Crystal; Space group; System; Method; Remark; Electron affinity [eV]; observed
Ga3As2Sb(100) surface; I-4m2; 8.2-Å-thick slab; HSE06 hybrid DFT; -; 3.68; -
ordered WS1.5Se0.5; Pmn21; nanosheet, 2L; PBE+D3(BJ); doubtful; 3.54; -
InSbSe3; R3m; nanosheet, 2L; rVV10; doubtful; 4.81; -
bulk Janus 3R-MoSSe; -; nanosheet, 1 ML; DFT-LDA; doubtful; 4.42; -
K2BiSbTe4(010) surface; C2/m; 4.5-Å-thick slab; DFT (PBEsol); -; 2.77; -
Li2PtF6(001) surface; P42/mnm; 13.7-Å-thick slab; HSE06@PBE; -; 3.91; -
CsKH2F4; I422; (100) surface, 11.9 Å film; HSE06@PBE; doubtful: the cells may differ in a second way, such as a distortion that only some of them made, so their differences needn't come from the stated change; 0.89; -
PbSnSSe(11-20) surface; R3m; 8.4-Å-thick slab; HSE06@PBE; -; 3.34; -
In3GaAlAs5(11-20) surface; R3m; 8.4-Å-thick slab; DFT (PBEsol); -; 3.98; -
Cs2O; R-3m; (11-20) surface, 6.4 Å film; HSE06@PBE; -; 1.44; Cs2O (R-3m): electron affinity 0.6 eV (approximate)
NbSeBr; F-43m; (001) surface, 10.3 Å film; DFT (PBEsol); -; 4.41; -
ordered Sn0.5Ge0.5(11-20) surface; R-3m; d_slab = 8.5 Å, hydrogen termination; DFT-LDA; -; 4.11; -
Zn5SeTe4; I-4; (100) surface, 4.7 Å film; DFT (PBE); -; 3.46; -
Sc2O3(0001) surface; R-3c; 4.7-Å-thick slab; vdW-DF2; -; 1.75; -
ZnGeN2(11-20) surface; R3m; 4.8-Å-thick slab; r2SCAN meta-GGA; -; 4.96; -
SiO2; -; film, in (001) orientation,, approximately 9 Å thick, with Se on the outermost O sites; DFT (PBE); -; 4.04; -
InAs(001) surface; Pa-3; 11.3-Å-thick slab; DFT (PBE); -; 4.41; InAs (F-43m): electron affinity 4.9 eV (300 K)
GaSe; P-6m2; nanosheet, 2L; r2SCAN meta-GGA; -; 3.78; GaSe (phase not stated): electron affinity 3.35 eV
HfSiO4(010) surface; Cmmm; 9.8-Å-thick slab; DFT-LDA; -; 6.20; -
BiSbTe3; -; sheet; HSE06@PBE; -; 4.10; -
InAlO3(010) surface; Cc; 12.1-Å-thick slab; DFT (PBE); -; 4.39; -
2H-SiC(10-10) surface; P63mc; d_slab = 13.4 Å, hydrogen termination; DFT (PBE); -; 2.30; -
LiBO2(110) surface; I-42d; 8.9-Å-thick slab; rSCAN; -; 0.66; -
Sb2Te3; R-3m; sheet, 2 layers; DFT-LDA; -; 4.50; -